r2SCAN+rVV10 gives brookite TiO2(111) (Pbca, free-standing slab, 4 cation layers) (indices for (a, b, c) = (9.2, 5.4, 5.1) Å, 4 HF(ads) per 74 Å² on each side) (remark: not checked against measurements) an ECN of cation layer 1 from each surface, averaged over the two sides of 5.4 and an ECN of cation layer 2 from each surface, averaged over the two sides of 5.8.